Calculated properties

1. tetragonal PdMg8(110) in No. 139, 2 Mg termination above Mg: r²SCAN directionally averaged tensile surface stress 1.3 N/m
2. tetragonal ordered Hf0.5Zr0.5O2(103) in No. 109, 2 O termination above HfZr (out of Hf3Zr), 2 O, 2 O and 2 O, from the bulk band edges: HSE IP 9.02 eV
3. tetragonal Ru3CoCa2B4 in No. 115, Co/Ru site exchange, charge: 0: r²SCAN ΔE for site exchange of a nearby atom pair -0.32 eV
4. tetragonal Ta3Ge(110) in No. 82, Ta termination above Ta, Ta and Ge: r²SCAN work function φ 3.87 eV
5. trigonal rubidium hexafluorozirconate(10-10) in No. 164, RbF termination above 2 F, from the bulk band edges: HSE EA -0.14 eV
6. orthorhombic LiVO5Te in No. 19, vanadium antisite on the Te site: r2SCAN with HSE06 band edges unpaired electron count at charge +1 0.00, unpaired electron count at charge 0 1, unpaired electron count at charge -1 2
7. Hg5Te4Se in R3m, (11-20) surface, ending in Hg5Te4Se over Hg5Te4Se: r2SCAN+rVV10 outward relaxation of surface Te atoms relative to the slab center 0.30 Å, outward relaxation of surface Se atoms relative to the slab center -0.09 Å
8. Cu2S in P43212, interstitial Cu: DD-RSH-CAM ε(+1/0) − E_v 1.75 eV, E_c − ε(+1/0) 0.02 eV
9. Heusler GaPd2Sc, dilute Sn dopant: r²SCAN (remark: it replaces Ga) E_sol at the solubility limit 0.07 eV, ΔV on adding the solute 6.6 Å³ per solute atom
10. triclinic C8H8BiCl3N4 in No. 2: HSE theoretical monolayer bandgap E_g 3.57 eV
11. K2VO2F3 in Pnma, (100) surface, ending in half a plane of F over KF: r²SCAN surface formation energy 0.34 J/m^2
12. SrZnO2 in Pnma, (101) surface, ending in Zn over Sr and O, from the bulk band edges: r²SCAN EA 1.65 eV
13. monoclinic BiYO4 in No. 13, point defect O_i: r2SCAN with HSE06 band edges ε(+2/0) − E_v 1.23 eV, E_c − ε(+2/0) 0.93 eV
14. 4H-silicon carbide, vanadium substitutional on Si next to a S substitutional on C: r²SCAN ε(+3/+2) − E_v 0.11 eV, ε(+2/+1) − E_v 0.72 eV, ε(+1/0) − E_v 2.44 eV
15. NdP5 in P21/m, (110) surface, ending in half a plane of P over NdP, from the bulk band edges: r²SCAN (remark: 4f levels left out) IP 4.61 eV
16. BiVO4 in Pbcn, Bi vacancy: r2SCAN with HSE06 band edges (remark: further charges may be stable) ε(+3/+2) − E_v 0.51 eV, E_c − ε(+3/+2) 3.23 eV, ε(+2/+1) − E_v 0.84 eV, E_c − ε(+2/+1) 2.89 eV, ε(+1/-3) − E_v 0.99 eV, E_c − ε(+1/-3) 2.74 eV
17. monoclinic IGZO in No. 10, (Zn_Ga–Al_Ga) defect complex, ordered arrangement of the alloy atoms: HSE ε(0/-1) − E_v 0.69 eV, E_c − ε(0/-1) 2.29 eV
18. triclinic sodium orthoplumbate in No. 2, point defect O_i: HSE ε(+1/0) − E_v 1.43 eV, E_c − ε(+1/0) 1.39 eV, ε(0/-1) − E_v 2.23 eV, E_c − ε(0/-1) 0.58 eV
19. tetragonal ZnRu3V2(100) in No. 123, a half layer of V2Zn termination above 3 Ru: r²SCAN work function φ 4.00 eV
20. monoclinic TiAl2Ca3O8(001) in No. 4, 2 O termination above Ti, from the bulk band edges: HSE IP 7.34 eV
21. trigonal Sn3Ca9O2(01-12) in No. 164, a half layer of Ca termination above Ca3Sn3O2: r²SCAN directionally averaged tensile surface stress 0.5 N/m
22. cubic Zn7Ru9Sb8 in No. 225, dilute Si dopant: r²SCAN (remark: it replaces Zn; with a chemical potential of -0.28 eV for the replaced atom) solution energy relative to the elemental solute -1.53 eV
23. anatase titanium dioxide, Br hopping between interstitial positions, singly negative: HSE energy barrier for migration within the (0 0 1) plane 0.86 eV
24. monoclinic W2BaTeO9 in No. 4, point defect F_O, position 2a, x/a = 0.01, y/b = 0.14, z/c = 0.7: r2SCAN with HSE06 band edges luminescence band width at 300 K for capture of a hole by the defect with charge 0 0.68 eV
25. monoclinic Nb2Te3(100) in No. 12, Te termination above 2 Te: r2SCAN+rVV10 directionally averaged tensile surface stress 1.1 N/m
26. GaP, Cu migration by the interstitial mechanism, zinc-blende, charge +1: RPA+ on r2SCAN's orbitals E_mig for diffusion in three dimensions 0.42 eV
27. hexagonal Al3In2Ba3(0001) in No. 194, a half layer of Ba termination above In: r²SCAN surface formation energy 0.44 J/m^2
28. trigonal BiSnAu4La2(10-10) in No. 164, SnBi termination above LaAu2: r²SCAN work function φ 4.46 eV
29. wurtzite gallium nitride, In hopping between interstitial positions, triply positive: CCSD(T) embedded in RPA+ (remark: In r2SCAN a form with the displaced host atom further from the guest, or the host further rearranged, lies up to 0.3 eV below the lowest compact form; this method missed its lab check) (0 0 1) in-plane migration barrier 1.14 eV
30. tetragonal Au2Nb3(001) in No. 139, Au termination above Nb: r²SCAN work function φ 4.74 eV
31. Zn3BeS4 in I-42m, (102) surface, ending in S over Zn3BeS2: r²SCAN surface formation energy 0.57 J/m^2
32. orthorhombic Li2Mg2S3O12 in No. 60, self-trapped hole polaron: r²SCAN polaron self-trapping energy 1.05 eV, trap level above the valence band edge 2.71 eV, strain energy of the distorted lattice 1.66 eV